Simulation summary

Crystal & Symmetry & Case & lab value & Theory & Remark & Formation energy [eV/atom] \\
\hline
AlB7N8 & P-6m2 & - & - & LDA & doubtful: it includes the strain energy of another functional's geometry & -1.3 \\
Sc2V2PtCu & P4/mmm & - & - & PET-OMat-S (machine-learned potential) & - & -0.1 \\
K2TaNbO6 & Fm-3m & - & - & SevenNet-0+D3(BJ) (machine-learned potential) & - & -2.7 \\
FeNi3Ge2O8 & P2_1/c & - & - & PBE+U & - & -1.7 \\
TaVC2 & P4/mmm & - & - & PBEsol & - & -0.6 \\
Hf2SeTe3 & Pm & - & - & PET-MAD-S 1.6 (machine-learned potential) & - & -1.1 \\
PtTa4C4Sn & P3m1 & - & - & PBEsol & - & 0.1 \\
MgZn2O3 & C2 & C2 order with 56% unlike pairs & - & PBE & - & -1.8 \\
Hf2VN3 & Immm & in the ferromagnetic phase & - & PBE & doubtful: it includes the strain energy of another functional's geometry & -1.5 \\
Al2NP & Pmn2_1 & - & - & PBE+D3(BJ) & - & -0.8 \\
Ba2CuTeSe6 & I4/m & - & - & AM05 & doubtful: it includes the strain energy of another functional's geometry & -0.8 \\
Fe2CoAl & P4/mmm & - & - & MACE-MPA-0 (machine-learned potential) & doubtful: it relaxed to a cell whose proportions differ from the given one's by over 8% & -0.1 \\
TaSiGe2 & R3m & - & - & PBEsol & - & 0.6 \\
WNbS2Se2 & P-6m2 & - & - & r²SCAN & doubtful: it includes the strain energy of another functional's geometry & -0.9 \\
LaLuAl2O6 & P4/mmm & - & - & PBE & - & -3.2 \\
AgBaF3 & Pm-3m & - & - & PET-MAD-S 1.6 (machine-learned potential) & - & -2.7 \\
orthorhombic Ba2LaCu3O7 & - & - & - & r²SCAN & - & -2.1 \\
MoN & P6_3/mmc & - & MoN (phase not stated): formation enthalpy -70 kJ/mol & LDA & - & -0.8 \\
SrTi2HfO6 & R32 & - & - & PBEsol & - & -3.0 \\
Sn2Pb2S3Te & - & sheet & - & LDA & doubtful: it includes the strain energy of another functional's geometry & -0.4 \\
ZrTaNbVC4 & R3m & - & - & PET-OMat-S (machine-learned potential) & - & -0.6 \\
Mg3Al2O6 & R3m & - & - & PBE & doubtful: it includes the strain energy of another functional's geometry & -2.7 \\
MoWTe4 & P-3m1 & - & - & MACE-MPA-0 (machine-learned potential) & doubtful: it includes the strain energy of another functional's geometry & -0.2 \\
Y3AlO6 & R3 & - & - & r²SCAN & - & -3.6 \\
Ca3Ag3P2Bi & P-6 & - & - & PBE+D3 & doubtful: it includes the strain energy of another functional's geometry & -0.8 \\
CdAl2Se2Te2 & C2 & - & - & PW91 & doubtful: it includes the strain energy of another functional's geometry & -0.7 \\
K3RbSeO4 & R3m & - & - & MACE-MPA-0 (machine-learned potential) & - & -1.3 \\
Nb4CAs3 & Pmmm & - & - & PBEsol & - & -0.3 \\
InGaPSb & Pmm2 & - & - & r²SCAN+rVV10 & doubtful: it includes the strain energy of another functional's geometry & -0.2 \\
Cu3AgBr4 & P-43m & - & - & r²SCAN & - & -0.4 \\
Pt3Ge3BC & Amm2 & - & - & LDA & doubtful: it includes the strain energy of another functional's geometry & 0.5 \\
GeSnO2 & P4mm & - & - & LDA & doubtful: it includes the strain energy of another functional's geometry & -1.4 \\